Sr<sub>2</sub>Mg<sub>2</sub>Au<sub>2</sub>SiGe<sub>3</sub> (space group C2) / AM05 (remark: doubtful: it includes the strain energy of another functional's geometry) / ΔH<sub>mix</sub> relative to SrMgAuSi<sub>2</sub> (I-4m2) and SrMgAuGe<sub>2</sub> (I-4m2) -1.119 meV atom⁻¹